Computed values

Crystal  Symmetry  System  Functional  Result
AgCuBr6  R-3  -  rSCAN  average DOS within approximately ±0.2 eV of the Fermi level 1.027 states/eV per atom
CuSiP<sub>2</sub>  #122  -  DFT-LDA  average DOS within approximately ±0.2 eV of the Fermi level 0.541 states/eV per atom
intermetallic AgIn  #51  -  vdW-DF3-opt1  average DOS within approximately ±0.2 eV of the Fermi level 0.283 states/eV per atom; ⟨v<sub>F</sub>⟩ 9.148 10⁵ m/s
intermetallic Ti<sub>2</sub>IrAg  #123  -  LDA+SOC  average DOS within approximately ±0.2 eV of the Fermi level 1.064 states/eV per atom; ⟨v<sub>F</sub>⟩ 2.737 10⁵ m/s
intermetallic Ti<sub>3</sub>Au<sub>2</sub>  #139  -  DFT (PBEsol)  average DOS within approximately ±0.2 eV of the Fermi level 1.262 states/eV per atom; isotropic shear modulus μ (Hill approximation) 53.27 GPa; E<sub>VRH</sub> 142.7 GPa; elastic constant C<sub>11</sub> 179.6 GPa; elastic constant C<sub>12</sub> 131.6 GPa; elastic constant C<sub>13</sub> 131.9 GPa
intermetallic Hf<sub>2</sub>Ta<sub>3</sub>Pt  #166  -  HSE06 hybrid DFT  average DOS within approximately ±0.2 eV of the Fermi level 0.585 states/eV per atom
intermetallic TiRh<sub>7</sub>  #225  +2% (001) biaxial strain  r2SCAN+SOC  average DOS within approximately ±0.2 eV of the Fermi level 0.891 states/eV per atom; strain energy per atom 13.78 meV/atom; mean in-plane stress σ<sub>∥</sub> (positive = tensile) 7.707 GPa
Si<sub>7</sub>C  #115  -2.4% (110) biaxial strain  r2SCAN meta-GGA  average DOS within approximately ±0.2 eV of the Fermi level 0.031 states/eV per atom; strain energy per atom 14.04 meV/atom; mean in-plane stress σ<sub>∥</sub> (positive = tensile) -5.536 GPa
intermetallic Ti<sub>3</sub>Mo<sub>3</sub>PdAl  #146  -  DFT (PBEsol)  average DOS within approximately ±0.2 eV of the Fermi level 1.062 states/eV per atom; isotropic shear modulus μ (Hill approximation) 84.39 GPa; E<sub>VRH</sub> 220.5 GPa; elastic constant C<sub>11</sub> 299.0 GPa; elastic constant C<sub>12</sub> 135.6 GPa; elastic constant C<sub>13</sub> 139.3 GPa
Pb3CGe2  I-4m2  -  HSE12s  average DOS within approximately ±0.2 eV of the Fermi level 0.208 states/eV per atom; isotropic shear modulus μ (Hill approximation) 28.14 GPa; E<sub>VRH</sub> 71.99 GPa; elastic constant C<sub>11</sub> 93.06 GPa; elastic constant C<sub>12</sub> 31.25 GPa; elastic constant C<sub>13</sub> 40.15 GPa
tin lead germanide (SnPbGe<sub>4</sub>)  #44  -  DFT (PBEsol)  average DOS within approximately ±0.2 eV of the Fermi level 0.175 states/eV per atom; isotropic shear modulus μ (Hill approximation) 25.20 GPa; E<sub>VRH</sub> 64.92 GPa; isotropic Poisson ratio (VRH) 0.288; polycrystalline longitudinal sound velocity 3.687 km/s; transverse elastic wave velocity in the polycrystal 2.011 km/s
Hf<sub>2</sub>VS<sub>3</sub>Te<sub>3</sub>  #156  keeping the Hf<sub>2</sub>NbS<sub>3</sub>Te<sub>3</sub> lattice  rVV10  average DOS within approximately ±0.2 eV of the Fermi level 0.471 states/eV per atom; degree of spin polarisation around E<sub>F</sub> 51.41 %; maximum atom-resolved spin moment 1.382 Bohr magnetons